LaIn6 (P4/nbm) by PBEsol (remark: without LO-TO splitting) -> highest zone-center phonon frequency 190 cm-1
HfZrSe2Te2 (P3m1, no. 156), Sc on the Zr site (Sc_Zr) (site 1 of 2), 1 in 6 by r2SCAN+D3(BJ)-ATM+SOC -> density of states within about 0.4 eV of the Fermi level 0.184 states/eV per atom
Ti4SnC2Se (P-6m2, no. 187), neutral C vacancy (V_C), 32-atom cell by HISS -> density of states within about 0.4 eV of the Fermi level 0.393 states/eV per atom
Hf-Ni-Zn compound Hf3Ni2Zn9 (Immm, no. 71) by PET-OMat-S (machine-learned potential) -> bulk modulus 115 GPa
A15 Nb3Sn, Co on the Nb site (Co_Nb), 1 in 24 by PBEsol -> density of states within about 0.4 eV of the Fermi level 1.025 states/eV per atom
Ta-Nb-Co compound Ta2Nb5Co6 (R-3m, no. 166), (10-11) face, 8.4 Å film by HSE06 -> work function 4.2 eV
Pb8Bi4IBr3 (R-3m, no. 166) by r²SCAN -> volume 36 Å³/atom
HfTaMn2 (P4/mmm), Zr substituting for Hf, 1 in 8 by PBEsol+DMFT -> largest lasting moment of a d shell in the paramagnet 0.294 μB, largest instantaneous moment of a d shell 1.853 μB
CaSe2O5 (C2/c, no. 15) by PBEsol -> mean electron effective mass 1.87 m_e
Sr-In-Ga compound Sr4In2Ga (R-3m, no. 166) by PET-MAD-S 1.6 (machine-learned potential) -> lowest optical phonon at the zone centre (negative if imaginary) 55.33 cm⁻¹
SC16 GaAs (Pa-3), Li substituting for Ga, 1 in 32 by PBEsol -> calculated gap between filled and empty levels 0.000 eV
Pb4SSe2Te (R3m) by r²SCAN (remark: doubtful) -> hole mass (harmonic mean over directions) 0.140 m_e